Within LDA, Cu3AsSe3S in R3m (at 4 GPa) is found to have a DOS within ~0.2 eV of EF of 0.325 states/eV per atom.
tetragonal Mg₃Ti₂Ru in P4/mmm, tetragonal was studied in r2SCAN+SOC, where its volume per atom equals 18 Å3/atom.
tetragonal LaRh₂Zn₂B in P4/mmm, tetragonal was studied in LAK, where its volume per atom equals 17 Å3/atom.
Within GGA-PBEsol, hexagonal BaCaPH in P6₃mc, hexagonal is found to have a CBM effective mass of 1.70 m₀.